First-principles data

compound; symmetry; case; theory; remark; result
adsorbate-free RuAl(110); -; ordered monolayer of the amine C4H11N (R-NH2 → RNH2*, R = butyl), 3.99 molecules per nm², 1 per cell; BEEF-vdW on rev-vdW-DF2 geometries; "this kind of calculation missed its lab check; r2SCAN+rVV10's magnetism here may be an artefact; such changes were mostly too negative"; ΔWF upon coating -2.56 eV
As2Se3 in the amorphous state; -; reaction As-As + HCl → As-Cl + H-As of one molecule with one As-As bond, at one 2.48 Å bond picked as typical, with the attacked As bonded to 2 Se and 1 As, and the leaving As to 2 Se and 1 As at angles of 97° and 102° to the bond; rev-vdW-DF2 on r²SCAN+rVV10 geometries; "the same calculation in r2SCAN+rVV10 missed its lab check on reaction energies; a learned potential made the glass; the attacked bond doesn't fully break"; energy of reaction from the separated gas molecule and glass, negative when energetically favored 0.33 eV
h-BN; P63/mmc, hexagonal; N–N defect pair (NB–NB), at the measured lattice, charge -1, spin 1/2, about C1 symmetry, nucleus: B with 3 N at 1.46 to 1.49 Å, 2.5 Å from the atom with the most spin; DD-PBE0 on HSE06 geometries; a lower, rearranged state exists; "a_iso(¹¹B) 10.6 MHz; ¹¹B anisotropic hyperfine constant b (A∥ = a + 2b) 1.68 MHz; ¹¹B quadrupolar coupling constant CQ 3.00 MHz; net unpaired spin inside the atomic Voronoi polyhedron 0.014 electrons"
gaseous InH3(CO); -; name: carbonyltrihydridoindium; binary-encounter-Bethe (BEB) theory on Hartree-Fock orbitals with an ωB97M-V threshold; this method missed its lab check; σ_max (total electron-impact ionization) 7.96 Å²
amorphous ternary oxide containing gallium and zinc in a mole ratio of 2 to 1; -; "Zn atom (neighbours O at 1.94, 1.95 and 1.98 Å; nearest metal Ga at 3.01 Å; 1.77 Å from the defect) at an O vacancy (charge +1; the missing O was bonded to 2 Ga and 1 Zn; nearest metals Ga at 1.6 Å, Zn at 1.8 Å, Ga at 3.1 Å, Zn at 3.3 Å and Ga at 3.5 Å)"; HSE06 on r²SCAN geometries; "not checked against measurements; a learned potential made the glass; the isotropic part lacks core polarization; this form is never the stable one in HSE06"; "⁶⁷Zn isotropic hyperfine parameter A_iso 183 MHz; principal ⁶⁷Zn HFCC (smallest in magnitude) 175 MHz; ⁶⁷Zn hyperfine principal value (intermediate in magnitude) 177 MHz; largest-magnitude principal component of the zinc-67 hyperfine interaction 195 MHz"
the reaction SiH3OCH3* → CH3O* + SiH3* on Si-terminated HfSi(210) (axes b < c < a); -; -; rev-vdW-DF2; this method missed its lab check; "ETS − EIS, with the adsorbed reactant as initial state 0.24 eV; transition-state energy referenced to the vapor-phase reactant -1.43 eV"
amorphous InGaZnO4 with 6.9 OH groups per square nanometer; -; "reaction O-SnBr3* + H2O → O-SnBr2(OH)* + HBr (co-reactant's ligand exchange; following O-H* + SnBr4 → O-SnBr3* + HBr; the grafted Sn is bonded to three O of the surface), 1.16 nm² cell"; transition-state theory on RPBE//r²SCAN+rVV10; "r2SCAN+rVV10 missed its lab check on barriers; a lower path may exist; one patch of a glass that a learned potential made; other bonds change too; the barrier may be largely the molecule's release from another site; the saddle may be that of another motion; this method's largest rise lies between other states"; "lg(r/s⁻¹) per free surface site, gas → TS, 1 Torr, 200 °C -4.7; lg(r/s⁻¹) per free surface site, gas → TS, 1 Torr, 300 °C -3.4; lg(r/s⁻¹) per free surface site, gas → TS, 1 Torr, 400 °C -2.4; log10 of the rate constant in s⁻¹ from the adsorbed state at 100 °C -3.4; log10 of the rate constant in s⁻¹ from the adsorbed state at 200 °C 0.2; log10 of the rate constant in s⁻¹ from the adsorbed state at 300 °C 2.5"
a-HfO2/a-In2O3 stack; -; "In atom (bonded to 5 O at 2.13 to 2.23 Å; 4.7 Å from the defect's centre; 6.1 Å into the amorphous In2O3 from the other interface) at N on O's site with added H (charge +6; 4.6 Å into the amorphous In2O3 from the interface) in a stack"; r²SCAN ΔSCF on HSE06 geometries; "atoms' shifts narrowly missed their lab check; one small model of the interface; includes a wider rearrangement of the stack; an unsure alignment; atoms move off their sites"; In 3d chemical shift from the average binding energy in the bulk-like region of the amorphous In2O3 in the absence of the defect 0.82 eV
[AsO3(C6H5O2)]²⁻ in aqueous solution; -; "tetrahedral, singlet, ligand bound by 1 phenolic O, protonated at phenolic O; ligand, in any protonation state: catecholate"; B3LYP-D4/C-PCM with no outer waters; -; "O–H bond length for the most positively charged H 1.020 Å; zero-point energy correction 279.5 kJ mol⁻¹; arsenic coordination number (CN) 4"
a-InGaZnO (In:Ga:Zn = 2:1:1); -; "O atom (neighbours Zn at 1.91 Å (which has 4 O), Zn at 1.98 Å (4 O), In at 2.20 Å (5 O), In at 2.39 Å (6 O); 2.67 Å from the defect) at an O vacancy (charge +2; the missing O was bonded to 3 In and 1 Zn; nearest metals In at 2.2 Å, In at 2.6 Å, Zn at 2.7 Å, In at 2.7 Å and In at 3.3 Å), 1 eV broadening, energy scale calibrated to ZnO's measured peak"; r²SCAN with half a core hole; "not checked against measurements; a learned potential made the glass; includes a lasting rearrangement of the glass"; "maximum cross-section σ_max of the 1st of 4 O K-edge absorption peaks 1.09 Mb; O K-edge absorption cross section at the 2nd of 4 peaks 0.78 Mb; peak absorption cross section σ_peak at the oxygen K edge (3rd peak out of 4) 0.49 Mb; O K-edge absorption cross section at the 4th of 4 peaks 0.48 Mb"
bare CoSi2(111), ending in a Si-Co-Si trilayer; -; ordered monolayer of the carboxylic acid C5H10O2 (R-COOH → RCOO* + ½ H2, R = butyl); r²SCAN+rVV10 on rev-vdW-DF2 geometries; "not checked against measurements; a small difference, which magnifies errors; at one density or more, includes a rearrangement of the surface"; reaction energy per additional molecule as coverage goes from 4.10 to 5.47 nm⁻² (negative if favourable) 0.1 eV
clean Si(111) 2×2, adatom/rest-atom reconstructed; -; "Cl atom (in Cl3Si; bonded to Si; one of 3 alike) of reacted SiCl4 (split into Cl3Si (on Si) and Cl (on Si)), coverage 0.65 per nm²"; PBEsol ΔSCF on r²SCAN+rVV10 geometries; "not checked against measurements; the real surface's full reconstruction is left out; other products may be lower"; Cl 2p3/2 core-electron binding energy shift (ΔCEBE) relative to Cl bound to Si in an isolated SiCl4 molecule -2.13 eV
dangling bond of N3≡Ga• type near the SiO2 interface with both polar faces of GaN; -; 0.7 Å into the GaN from interface 1, the Ga face, (0001), of GaN against SiO2, total charge 0, reaction: among the atoms of Ga-H + H2O, a step that breaks Ga-H and O-H and forms Ga-O, Ga-H and H-H; DFT-r2SCAN; "one path at one site in one model; a more direct path may be much lower; not checked against measurements"; ETS − [E(neutral passivated site) + E(H2O, gas)] -0.51 eV
β-Si3N4(0001) with surface group densities of 6.0 nm⁻² for OH and 6.0 nm⁻² for NH; -; "etch step (*N)Si(OH)3 + H2O(g) + H2O(g) → *NH + H2O(g) + Si(OH)4(g) (H2O breaking the last Si-N back bond, with a second H2O as the proton's relay; once the site has reacted with 2 H2O), 1.50 nm² cell"; RPBE//r²SCAN+rVV10; "r2SCAN+rVV10 missed its lab check on barriers; a higher saddle may lie on the way; the reference surface relaxed to a lower form; the surface is metastable, as it has a lower form"; "E_act (adsorbed reactants → TS) 2.29 eV; relative TS energy (separated reactants = 0) 1.75 eV; transition-state energy relative to the adsorbed products 2.65 eV"
ferroelectric orthorhombic (Pca2_1) Hf0.5Zr0.5O2(111) sandwiched between short-circuited Pt(111) electrodes; -; 6 cation planes thick, ordered alloy, fcc Pt strained to fit the film, abrupt single-domain model, polarization counted from cubic fluorite, with 1/2 O removed for each outermost cation at its top interface, polarized away from the top interface; PBEsol on r²SCAN+rVV10 geometries; "not checked against measurements; an electrode reconstructed in the reference capacitor; includes any change in the interface's reconstruction"; reduction energy of the stoichiometric interface (relative to O2 at 0 K, uncorrected) 2.35 eV per O removed
hydroxylated m-ZrO2(-111) at a bridging OH coverage of 4.5 nm⁻²; -; "Co atom (bonded to 5 C and Co; one of 2 alike) of intact adsorbed dicobalt hexacarbonyl tert-butylacetylene, coverage 0.75 per nm²"; r²SCAN on r²SCAN+rVV10 geometries; "at best metastable, as a reacted form is lower; less sure, as electrons probably drifted into a level that the hole pulls down"; "atoms-in-molecules (AIM) charge on Co with the core vacancy present and its charge counted 0.39 e; screening electrons gained by the adsorbate with the core hole (Bader count, which overstates charge transfer) 0.11"
[Ni(C10H13N2O8)]- in aqueous media; -; "distorted octahedral, triplet, ligand bound by 2 amine N and 4 carboxyl O, protonated at carboxyl O; ligand, in any protonation state: ethylenediaminetetraacetate"; B3LYP-D4/C-PCM with no outer waters; -; "length of the shortest bond between Ni and a carboxyl O of the ligand 2.043 Å; length of the longest nickel–carboxyl oxygen bond 2.199 Å; r_min(Ni–N_amine) 2.088 Å; longest ligand Ni–N(amino) bond distance 2.132 Å"
IrO2; P42/mnm, tetragonal; Mn diffusion by exchange with a vacancy, on Ir's site, paired with a vacancy of Ir; PBEsol on r²SCAN geometries; "not checked against measurements; a saddle isn't fully relaxed; a lower path may be missing; activation energies built on it missed their lab check"; "barrier to long-range 3D migration 4.31 eV; energy of the highest solute–vacancy exchange transition state above the lowest-energy solute–vacancy pair 2.93 eV"
clean (110) surface of tantalum; -; O atom (bonded to 3 Ta of the surface) of reacted OH (split into O (on Ta) and H (on Ta)), coverage 0.81 per nm²; r²SCAN+rVV10; other products may be lower; "closest O–Ta contact distance to the surface 2.01 Å; length of the longest bond from oxygen to surface tantalum 2.06 Å; Δz above the uppermost heavy atom of the adsorbate-free surface 1.1 Å"
gaseous GeBr3I; -; name: tribromoiodogermane; binary-encounter-Bethe (BEB) theory on G0W0 levels//ωB97X-D3(BJ); this method missed its lab check; σ_max (total electron-impact ionization) 21.1 Å²
(101) face of α-cristobalite (SiO2) bearing 4.9 single silanols (≡Si–OH) per square nanometre; -; "reaction O-InMe2* + H2O2 → O-InMe(OMe)* + H2O (oxidant's insertion; following O-H* + InMe3 → O-InMe2* + CH4; the grafted In is bonded to one O and one OH of the surface), 1.63 nm² cell"; rev-vdW-DF2//r²SCAN+rVV10; "not checked against measurements; a higher saddle may lie on the way; other bonds change too; the path ends above the lowest product, and the step's own rise may be far lower"; overall energy barrier including desorption (largest rise from any state to a subsequent one) 1.48 eV
the reaction Zr(N(CH3)2)3(Cp)* → Zr(CH3NCH2)(N(CH3)2)2(Cp)* + H* on Al-terminated D023-ZrAl3(110); -; -; optB88-vdW//rev-vdW-DF2; the same calculation in rev-vdW-DF2 missed its lab check; "ETS − EIS, with the adsorbed reactant as initial state 0.73 eV; transition-state energy referenced to the vapor-phase reactant -1.01 eV"
a-InGaZnO (In:Ga:Zn = 2:1:3); -; O atom (bonded to 1 In, 1 Ga and 2 Zn at 1.94 to 2.14 Å), defect-free, quenched sample 6; LAK on r²SCAN geometries; "such values missed their lab check; a learned potential made the glass; the sign means little, as η is near 1"; ¹⁷O quadrupole coupling constant (C_Q) 3.78 MHz
reaction Co(iPr-amd)2(g) + 17/10 SiH4(g) → Co(s) + 17/10 SiH3N(C(CH3)(NCH(CH3)2))(CH(CH3)2)(g) + 1/4 CH3CH2CH3(g) + 3/5 HCN(g) + 21/20 CH4(g); -; iPr-amd: N,N'-diisopropylacetamidinate; ωB97M-V with measured sublimation enthalpies; this method missed its lab check; ΔH_rxn(298 K) -1.63 eV